Computed values

We ran r²SCAN+rVV10 on trigonal BaIrSiO6 (P312, no. 149) (under uniaxial strain of -2% in the [11-20] direction) and found that its magnetic moment is 0.32 μ_B/atom.

We ran r²SCAN on Heusler MnIr2Al (Fm-3m, no. 225) and found that its magnetic moment is 1.02 μ_B/atom.

In experiments on CoFe (CuZn type, Pm-3m), the saturation moment per atom is 2.35 μB (0 K, ordered state). We ran LDA on L10 CoFe (P4/mmm) and found that its magnetic moment is 0.00 μ_B/atom.

We ran r²SCAN on rhombohedral NiMoO3 (R-3, no. 148) (+2% (0001) biaxial strain, out-of-plane dimension fixed) and found that its magnetic moment is 0.20 μ_B/atom.

We ran HSE12 on VAuAl (P63/mmc) (remark: not the ground state) and found that its magnetic moment is 0.92 μ_B/atom.

When tetragonal Sc2CuO4 (P4/ncc, no. 130) is calculated with r²SCAN+D3(BJ)-ATM (remark: not the ground state), the magnetic moment is 0.14 μ_B/atom.

We ran LDA on rhombohedral MnSnF6 (R-3, no. 148) (remark: not the ground state) and found that its magnetic moment is 0.62 μ_B/atom.

We ran LDA+U on CoTeO (P4/nmm) and found that its magnetic moment is 0.97 μ_B/atom.

When rhombohedral KGdTe2 (R-3m, no. 166) (under uniaxial strain of -0.8% in the [0001] direction) is calculated with r²SCAN, the magnetic moment is 1.75 μ_B/atom.

When triclinic CuCdHgAs2O8 (P1, no. 1) is calculated with HSE, the magnetic moment is 0.08 μ_B/atom.

We ran r²SCAN on rhombohedral VInO3 (R-3, no. 148) and found that its magnetic moment is 0.40 μ_B/atom.

When tetragonal Co8Al3C (P422, no. 89) (lattice fixed to that of W8Al3C) is calculated with r²SCAN, the magnetic moment is 1.11 μ_B/atom.